Simulation summary

ordered Cd0.5Zn0.5Te (I-42d), Al incorporated on the Zn sublattice (Al(Zn)), at the defect's most favorable μ limit
functional: r2SCAN+rVV10 with HSE06 band edges
formation energy with the Fermi level at midgap: 0.00 eV

Bi4V2O11 (P-1), Bi vacancy, site 2i at 0.25 0.47 0.66, in the growth that favours it most
functional: r2SCAN with HSE06 band edges
formation energy with the Fermi level at midgap: 2.45 eV

germanium(IV) selenide (Fdd2), vanadium incorporated on the Ge sublattice, Wyckoff site 16b, x = 0.12, y = 0.14, z = -0.02, growth conditions minimizing the defect formation energy
functional: r2SCAN+rVV10 with HSE06 band edges
formation energy with the Fermi level at midgap: 0.99 eV

Ag1 Na3 O2 (Ibam), O vacancy (V(O)), at the defect's most favorable μ limit
functional: r2SCAN with HSE06 band edges
remark: further charges may be stable
formation energy with the Fermi level at midgap: 2.23 eV

Ga6 O14 Sr5 (P21/c), Ga self-interstitial (Ga(i)), at the defect's most favorable μ limit
functional: r2SCAN with HSE06 band edges
remark: further charges may be stable
formation energy with the Fermi level at midgap: 1.74 eV

CaCu2S2 (P-3m1), Cl on S's site, in the growth that favours it most
functional: r2SCAN with HSE06 band edges
remark: further charges may be stable
formation energy with the Fermi level at midgap: 1.62 eV

Ag2 P3 (C2/m), As incorporated on the P sublattice (As(P)), 4i site at (0.32, 0, 0.03), under the growth conditions most favorable for the defect
functional: r2SCAN with HSE06 band edges
formation energy with the Fermi level at midgap: 0.10 eV

In1 O6 Sr2 Ta1 (C2/m), Sr on the In site (Sr(In)), at the defect's most favorable μ limit
functional: r2SCAN with HSE06 band edges
formation energy with the Fermi level at midgap: 0.28 eV